Crystal & System & Method & Remark & Distance between the film's outermost cation plane and the first electrode plane [Å] & Buckling of the interfacial electrode plane [Å] & net Bader charge on the half of the electrode adjacent to the interface [e/nm²] & ⟨q_Bader⟩ of the film's outermost O atoms [e] & Greatest out-of-plane protrusion of the film's O atoms past its interfacial cation layer [Å] \\
\hline
ferroelectric Pca2_1 Hf0.5Zr0.5O2(111) film sandwiched between Ru(0001) electrodes under short-circuit conditions & 6 cation planes thick, ordered alloy, hcp Ru strained to fit the film, abrupt single-domain model, polarization counted from cubic fluorite, with W in place of the metal of the electrode's first plane at its top interface, polarized toward the top interface, at the interface that the polarization points away from & r2SCAN+rVV10 & not checked against measurements; the film became distorted at an interface & 2.86 & 0.15 & 1.25 & -1.24 & 0.94 \\